DFT results

When CsCl-type CoFe is calculated with DFT (r2SCAN) (remark: without LO-TO splitting), the maximum zone-center phonon frequency (no LO-TO splitting) is 276 cm⁻¹.
When rhombohedral InAlP₂ in R3m (uniaxial ε_[11-20] = +2.4%, ε⊥ = 0) is calculated with DFT (LDA), the directionally averaged hole effective mass (harmonic mean) is 0.241 m₀, the strain energy per atom is 5.405 meV/atom and the uniaxial stress (+ tensile, − compressive) is 3.178 GPa.
We ran PET-MAD-S 1.6 (machine-learned potential) on orthorhombic InAl₆Sb₅As₂ in Imm2 and found that its lowest zone-center optical phonon frequency (negative if imaginary) is 37.93 cm⁻¹.
We ran WC on trigonal ScInN₂ in P3m1 ((0001)-plane biaxial strain: -3%) and found that its computed Eg^dir is 1.450 eV.
We ran DFT (PBEsol) on hexagonal Mg₅Co₉P₇ in P-6 and found that its DOS within ~0.4 eV of EF is 0.635 states/eV per atom.
When tetragonal InAlAs₂ in P-4m2 (lattice fixed to that of InAlP₂) is calculated with PET-OMat-S (machine-learned potential), the C44 is 35.42 GPa, the Hill-averaged Poisson ratio is 0.375, the longitudinal sound velocity vl (polycrystalline) is 5.028 km/s, the polycrystalline transverse sound velocity is 2.249 km/s and the θD from elastic constants is 264.1 K.
When tetragonal CsKNO₈Br in I-4m2 is calculated with DFT (PBE), the mass density is 2.937 g cm⁻³, the average nearest-neighbour interatomic distance is 1.773 Å, the cell length a is 5.600 Å, the unit cell dimension c is 14.20 Å and the mean bond length between the Br site and its 4 nearest neighbours is 1.650 Å.
When orthorhombic Ba₂OI₂ in Cmmm (uniaxial ε_[010] = +2%, ε⊥ = 0) is calculated with HSE06@PBE, the computed Eg^dir is 3.555 eV.
We ran DFT (PBEsol) on orthorhombic NbAs₂O₆ in Pbca and found that its DOS within ~0.4 eV of EF is 0.397 states/eV per atom.
When rhombohedral MgHgS₂ in R3m is calculated with DFT (PBEsol), the average electron effective mass is 0.10 m₀.
When hexagonal CsLiTe₂ in P6₃/mmc is calculated with DFT (PBEsol), the V/N is 38.9 Å^3/atom.
When Au2CuSn in P3m1 is calculated with DFT (PBEsol) (remark: doubtful), the mean Fermi speed is 8.541 10⁵ m/s.
We ran DFT (PBEsol) on monoclinic SnGe₅N₈ in Pm ((001)-plane biaxial strain: -2.4%) and found that its computed bandgap is 1.63 eV.
We ran DFT (PBEsol) on trigonal Ga₃AlN₄ in P3m1 ((10-10)-plane biaxial strain: +1.2%) and found that its strain energy per atom is 3.785 meV/atom and its avg. in-plane stress (+ = tension) is 4.593 GPa.
We ran AM05+U on tetragonal Sr₃Ru₂O₇ and found that its net magnetic moment μ is 0.32 μB/atom.
When tetragonal Ge₂SnTiO₆ in P4/mmm is calculated with DFT (PBE), the directionally averaged hole effective mass (harmonic mean) is 1.361 m₀.
We ran DFT (PBE) on cubic HfOS in P2₁3 and found that its directionally averaged hole effective mass (harmonic mean) is 0.606 m₀.
When tetragonal Cu₂PbSnTe₄ in I-4 is calculated with DFT (PBE), the DOS within ~0.2 eV of EF is 0.454 states/eV per atom.
We ran HSE06@PBE on rhombohedral Zn₂HfGeO₆ in R3 and found that its computed bandgap is 4.64 eV.
When Ag11CuSn4 in Fmm2 (-1.5% biaxial strain in the (010) plane) is calculated with DFT (PBE), the V/N is 18.8 Å^3/atom.
When MgCu2O4 in I41/a (at 1.5 GPa) is calculated with WC, the directionally averaged hole effective mass (harmonic mean) is 2.769 m₀.
We ran DFT (PBE) on rhombohedral Mg₄SnO₅ in R-3m and found that its average electron effective mass is 0.74 m₀.
When IrPd3Si4 in P4mm is calculated with DFT (PBE), the DOS within ~0.2 eV of EF is 0.208 states/eV per atom.
We ran PET-MAD-S 1.6 (machine-learned potential) on orthorhombic In₄PSb₃ in Pmm2 (remark: without LO-TO splitting) and found that its maximum zone-center phonon frequency (no LO-TO splitting) is 290 cm⁻¹.
We ran DFT (PBE) on tetragonal Y₂RhZn in P4/mmm ((001)-plane biaxial strain: +1.5%) and found that its lowest zone-center optical phonon frequency (negative if imaginary) is 85.40 cm⁻¹.
We ran DFT (PBEsol) on ZrTa5C6 in P2/m (-1% biaxial strain in the (001) plane) and found that its cell length a is 5.425 Å, its b-axis lattice constant is 3.135 Å, its unit cell dimension c is 7.812 Å, its mass density is 13.35 g cm⁻³, its average nearest-neighbour interatomic distance is 2.214 Å and its shortest Ta–neighbor distance in the first coordination shell is 2.199 Å.
When SrPbAsBr in Pmm2 is calculated with r²SCAN+rVV10, the directionally averaged hole effective mass (harmonic mean) is 0.849 m₀.
When orthorhombic GeSi₂N₄ in Imma (under +2.25% shear between [010] and [001]) is calculated with GFN1-xTB (tight binding), the strain energy per atom is 2.603 meV/atom and the shear stress σs is 3.931 GPa.
When orthorhombic MgNi₂B₂O₆ in Pnnm is calculated with PBE+U, the net magnetic moment μ is 0.00 μB/atom.
We ran DFT (LDA) on monoclinic GaAl₃B₂As₆ in Cm ((001)-plane biaxial strain: -0.5%) and found that its average electron effective mass is 0.21 m₀.
When Al3AsSb2 in P3m1 is calculated with DFT (PBEsol) (remark: doubtful), the unit cell dimension c is 20.91 Å.
When orthorhombic W₄Mo in Fmmm ((100)-plane biaxial strain: -1%) is calculated with DFT (PBE), the longest W–neighbour distance in the first coordination sphere is 2.752 Å and the out-of-plane strain ε⊥ for the (100) orientation is 0.870 %.